{"formula": "C_Ga defect near the interface of Si3N4 with the polar faces of GaN", "case": "0.5 Å from the Si3N4/Ga-face GaN(0001) interface (interface 1), on the GaN side", "xc": "HSE", "remark": "one site in one model; one charge is only metastable; includes a wider rearrangement of the stack; this method missed its lab check", "thermodynamic charge transition level ε(-1/-2) referenced to the GaN valence band maximum [eV]": 4.07, "thermodynamic charge transition level ε(-1/-3) referenced to the GaN valence band maximum [eV]": 4.02, "thermodynamic charge transition level ε(-2/-3) referenced to the GaN valence band maximum [eV]": 3.97}